First-principles data

Formula  Space group  Case  Theory  Remark  Result
wurtzite AlN with 16.7% Lu on the cation sublattice  -  (0001)-oriented film at -3% biaxial strain, single Al40Lu8N48 special quasirandom structure  PBEsol  not checked against measurements  lattice constant a 3.118 Å; lattice constant c 5.176 Å
amorphous indium gallium zinc oxide with an atomic ratio of In:Ga:Zn = 3:2:1  -  In atom (neighbours O at 2.03, 2.05, 2.10 and 2.10 Å; nearest metal Zn at 3.08 Å; 2.24 Å from the defect) at an O vacancy (charge +1; the missing O was bonded to 3 In; nearest metals In at 2.1 Å, In at 2.2 Å, In at 2.3 Å, Ga at 3.0 Å and Ga at 3.4 Å)  HSE06 on r²SCAN geometries  a learned potential made the glass; it may ionize in a larger cell; this form is never the stable one in HSE06  net s spin on the atom (in its PAW sphere) 0.011 electrons; net p spin on the atom (in its PAW sphere) 0.008 electrons; net d spin on the atom (in its PAW sphere) 0.005 electrons
bare (0001) face of ruthenium  -  NH3 adsorbed on a full inhibitor layer of acetylacetone (enol) (bound by Hacac → C5H7O2* + ½ H2; 2.5 per nm²), 1.57 nm² supercell  rev-vdW-DF2//r²SCAN+rVV10  r2SCAN+rVV10 missed its lab check on layers' densities and losses  molecular adsorption energy (negative if bound) -0.65 eV
bare amorphous Al2O3  -  reaction Al* + TiCl4(g) → [1 Ti in Al's place, with 1 Cl adsorbed]* + AlCl3(g) at a top Al atom (originally bonded to 3 O), 1.11 nm² cell  rev-vdW-DF2//r²SCAN+rVV10  not checked against measurements; one patch of a glass that a learned potential made  reaction energy of the conversion -0.55 eV
formation of [Ru(C5H7O2)(H2O)4]⁺ from [Ru(H2O)6]²⁺ and C5H7O2⁻ with release of 2 H2O in aqueous solution  -  ligand, in any protonation state: acetylacetonate  PBE0-D3(BJ)/SMD//B3LYP-D4 with 12 explicit outer waters  the same calculation in ωB97M-V/SMD missed its lab check; the method's mean absolute error on like measurements is 2.2 log units; a structure keeps a stray imaginary mode  log10 of the binding constant at 25 °C 15.8
gas-phase dissociative ionization e⁻ + AlF3(NCMe) → AlF2(NCMe) + F⁺ + 2 e⁻  -  NCMe: acetonitrile  PBE0-D3(BJ)//ωB97X-D3(BJ)  not checked against measurements  thermochemical threshold energy at 0 K 24.30 eV
Co(0001) (clean surface)  -  ordered monolayer of the thiol C12H23F3S (R-SH → RS* + ½ H2, R = 12,12,12-trifluorododecyl), 3.17 × 10¹⁴ molecules/cm², 1 per cell  r²SCAN+rVV10 on rev-vdW-DF2 geometries  not checked against measurements  reaction energy per molecule (from the uncoated surface and the gas, negative if favourable) -2.82 eV; work function of the uncoated surface 5.11 eV
reaction Hf(cyclo[CCHCHCHCH])* → Hf* + cyclo[CCHCHCHCH]* on Hf/N-terminated HfN(100)  -  -  rev-vdW-DF2  this method missed its lab check; the program warned about an electronic state; DFT didn't follow the whole path  activation barrier from the adsorbed reactant 1.96 eV
surface step MoF* + H* → Mo* + HF* on the Mo(111) surface  -  -  optB88-vdW//rev-vdW-DF2  this method puts whole depositions too far uphill  reaction energy (each species adsorbed separately) 1.87 eV
polar o-ZrO2 co-doped on the cation sublattice with Y (6.25%) and Nb (6.25%)  -  (001) layer strained biaxially by +2%, random alloy modelled by a single Zr28Y2Nb2O64 SQS, no domain walls, long axis as 1 and polarization direction as 3, fluorite taken as the nonpolar reference  r²SCAN+rVV10  not checked against measurements  piezoelectric constant e33 -2.46 C/m²; piezoelectric constant e31 -3.46 C/m²; piezoelectric constant e32 -2.43 C/m²; piezoelectric constant e15 -0.60 C/m²; piezoelectric constant e24 0.60 C/m²
Ru2Al3  I4/mmm  Ru excess of 0.2 at.%  RPBE + transition-state theory with r²SCAN vibrations  the same calculation in r2SCAN missed its lab check on diffusion in compounds; uses lower magnetic states in which it wasn't relaxed; a lower path may exist  Arrhenius activation energy at 300 °C of the net-transport (not tracer) diffusivity of Ru (in the basal plane) 1.71 eV; log10 of the net-transport (not tracer) diffusivity of Ru in cm²/s at 100 °C (in the basal plane) -27.4; log10 of the net-transport (not tracer) diffusivity of Ru in cm²/s at 300 °C (in the basal plane) -19.3; log10 of the net-transport (not tracer) diffusivity of Ru in cm²/s at 400 °C (in the basal plane) -17.1
oxygen interstitial defect in amorphous In-Ga-Zn oxide of metal composition In:Ga:Zn = 10:1:1  -  site relaxing to a peroxide at q = 0, first O: d(O–In) = 2.23, 2.25 Å, second O: d(O–Zn) = 1.97 Å, d(O–In) = 2.26, 2.41 Å  HSE06  a learned potential made the glass; not checked against measurements, and a related check on crystals missed; one site in one model  transition level above valence band (0/-2) 1.70 eV
aqueous cleavage of the Si-O bond of Si(OSiH3)2(SiH3)-OSiH3 (a cluster model of silicon's native oxide) by water (helped by H3PO4)  -  3 extra explicit H2O, [etchant] = 1 M, associative alternative to the lowest pathway found  ωB97M-V/C-PCM//B3LYP-D4  this method missed its lab check  Gibbs energy barrier at 25 °C (largest rise from the reactants or any minimum reached first) 103.8 kJ/mol
S_Si substitutional defect at the coincidence-site interface of tetragonal-phase MoSi2(110) and Ti-terminated TiN(111)  -  1 solute per 0.71 nm², 4:9 surface unit cell match, twist angle 0.1°, TiN strain 0.9% and 0.6%  RPBE  the same calculation in r2SCAN missed its lab check; an idealized interface, with no sites tried inside the TiN; the conductor would break within itself first  Rice-Wang change in the work of separation per solute atom (negative if embrittling) (solute on the TiN fracture surface) -2.88 eV
O_i in a-In2O3  -  at a site where it rests at charge 0 as a peroxide ion, with O bonded to In at 2.13 Å, and O bonded to In at 2.11 Å, In at 2.17 Å  r²SCAN  a learned potential made the glass; not checked against measurements, and a related check on crystals missed; a single hole may be bound too weakly; one site in one model; includes a lasting rearrangement of the glass  effective correlation energy U -0.39 eV
single Ru-for-Sc substitution in the terminating Sc plane of ScSi(010)  -  axes c < a < b  BEEF-vdW on rescaled rev-vdW-DF2 geometries  the same calculation in rev-vdW-DF2 missed its lab check on pure metals  substitution energy (Ru taken from solid Ru, Sc returned to solid Sc) 1.17 eV
amorphous Al2O3 on an amorphous SiO2 substrate  -  O atom (bonded to 3 Al at 1.73 to 1.91 Å; 2.2 Å from the defect's centre; 5.2 Å into the amorphous Al2O3 from the interface) at an O vacancy (charge 0; 4.4 Å into the amorphous Al2O3 from the interface) in a stack  r²SCAN ΔSCF on HSE06 geometries  atoms' shifts narrowly missed their lab check; one small model of the interface; includes a wider rearrangement of the stack; atoms move off their sites  core-level O 1s binding-energy shift (relative to the same atom without the defect) -0.59 eV
NiSi  Pnma  isolated 1.11 nm thick (001) slab, 16 atomic layers thick, Si surface and Ni subsurface layers on each side, 0.59 Å apart before relaxation  r²SCAN  not checked against measurements  excess energy over the bulk crystal (0 K) 0.273 eV/atom; excess energy per nominal surface area (0 K) 2.05 J/m²
nitrided SiO2 film on the polar 4H-SiC surfaces  -  Si atom (bonded to 4 O at 1.58 to 1.80 Å; 3.0 Å from the defect's centre; 3.8 Å into the amorphous SiO2 from the interface at the Si face (0001) of 4H-SiC) at an O vacancy (charge +2; 5.4 Å into the amorphous SiO2 from the interface at the Si face (0001) of 4H-SiC) in a stack  r²SCAN ΔSCF on HSE06 geometries  atoms' shifts narrowly missed their lab check; one small model of the interface; atoms move off their sites; the frozen core made Si's shifts 12% too large in test molecules; includes this model's interface dipole  core-level Si 2p binding-energy shift (relative to the mean line inside the 4H-SiC without the defect) 4.66 eV
gas-phase reaction Co(acac)2 + HF → CoF(acac) + Hacac  -  acac: acetylacetonato  PBE0-D3(BJ)  not checked against measurements; the saddle lies below the separated products; the barrier from the reactants' complex may be much higher  activation enthalpy at 298 K (one step, from separated reactants) 3.0 kJ/mol; activation entropy at 298 K and 1 bar (one step, from separated reactants) -129 J/(mol K)
step acac + O → CH3C(O)CHC(CH2)O + OH with all species adsorbed on nickel (111)  -  acac: acetylacetonate  r²SCAN+rVV10//rev-vdW-DF2  not checked against measurements  reaction energy (each species adsorbed separately) -0.08 eV
gas-phase dissociative ionization e⁻ + ZnEt(CF3) → ZnEt + CF3⁺ + 2 e⁻  -  -  r²SCAN-D4//ωB97X-D3(BJ)  not checked against measurements  thermochemical threshold energy at 0 K 12.04 eV
HfZrO4  Pc  O-O pair (O_i–O_i), spin-1/2 center of approximate C1 symmetry in the -1 charge state, polar o-phase, Hf and Zr ordered on alternate (001) planes  HSE06  this charge is never the stable one  net spin on all the Hf atoms 0.01 electrons; net spin on all the O atoms 1.02 electrons; net spin on all the Zr atoms -0.02 electrons
cleavage of hydrogen from surface-bound CH2CHCHC, with CHCHCHC and H both staying adsorbed, on RuAl(100) terminated by aluminum  -  -  harmonic transition-state theory on RPBE//rev-vdW-DF2  -  log10 of the forward rate constant in s⁻¹ (200 °C) 1.0; log10 of the forward rate constant in s⁻¹ (300 °C) 3.2; log10 of the forward rate constant in s⁻¹ (400 °C) 4.7; log10 of the backward rate constant in s⁻¹ (300 °C, per site at unit coverages) 5.8
the gas-phase ion-pair formation e⁻ + RhCl(CO) → Rh(CO)⁺ + Cl⁻ + e⁻  -  -  r²SCAN-D4//ωB97X-D3(BJ)  not checked against measurements; a ground state's spin is unsure  thermochemical threshold energy at 0 K 7.91 eV
β-Si3N4(0001) (NH2: 6.0 nm⁻², NH: 6.0 nm⁻²)  -  band of the scissor of NH2 bonded to two Si (one mode per cell) at the reacting site after the step N-MoF5* + N2H4 → N-MoF4(NHNH2)* + HF (earlier: MoF6 binds at N-H and loses F as HF; one surface proton had also moved), cell area 1.5 nm²  r²SCAN+rVV10  such values missed their lab check in r2SCAN+rVV10; the product may have lower forms  harmonic wavenumber 1574 cm-1; harmonic wavenumber with D in place of H 1148 cm-1
Ta(NH2)(HF)F adsorbed on the N-terminated (10-11) surface of ε-TaN  -  -  rev-vdW-DF2  this method missed its lab check  formation energy (against Ta(s), HF(g), NH3(g) and H2(g)) -3.71 eV
gas-phase dissociative ionization e⁻ + Si(NEtMe)(OMe)2 → Si(OMe)2⁺ + NEtMe + 2 e⁻  -  -  ωB97M-V//ωB97X-D3(BJ)  not checked against measurements  thermochemical threshold energy at 0 K 10.34 eV
asymmetric Σ17 (1 -5 5)/(-7 -1 1) boundary between fluorite CoSi2 grains misoriented by 61.9° with carbon in interstitial boundary sites  -  107 sites prescreened with a machine-learned potential, this one at rank 1 from the most stable, 0.99 solute atoms per square nanometre  LAK + Landauer transport  the same calculation in r2SCAN missed its lab check on pure metals' clean boundaries; may depend on the cell's size; may not be converged  specific resistance added to the clean boundary's -0.65 fΩ m²; specific resistance 2.44 fΩ m²; mean electron reflection probability (incident from the (1 -5 5) grain) 66.0 %; mean electron reflection probability (incident from the (-7 -1 1) grain) 65.6 %; Landauer conductance per area 0.2702 ×10¹⁵ S/m²
the gas-phase dissociative electron attachment e⁻ + CrO2Br2 → CrOBr2⁻ + O  -  -  ωB97M-V//ωB97X-D3(BJ)  not checked against measurements; unsure, as CCSD(T) disagrees; the double hybrid and the other functionals disagree  thermochemical threshold energy at 0 K 0.23 eV
gaseous cyclo[CH2CH2CH2CH2CH2]  -  10 Pa in 100 Pa of N2  unimolecular rate theory on PBE0-D3(BJ)  the same calculation in ωB97M-V missed its lab check on main-group rates; faster routes may be missing  log10 of an upper bound on the total one-step unimolecular decomposition rate in s⁻¹ (100 °C) -35.9; log10 of an upper bound on the total one-step unimolecular decomposition rate in s⁻¹ (200 °C) -24.5; log10 of an upper bound on the total one-step unimolecular decomposition rate in s⁻¹ (300 °C) -17.0; log10 of an upper bound on the total one-step unimolecular decomposition rate in s⁻¹ (400 °C) -11.7; temperature at which an upper bound on the total one-step unimolecular decomposition rate reaches 0.01 s⁻¹ 720 °C
elementary step CH2CH* + * → CH2* + CH* on W(110)  -  -  RPBE//rev-vdW-DF2  -  activation barrier from the adsorbed reactant 0.86 eV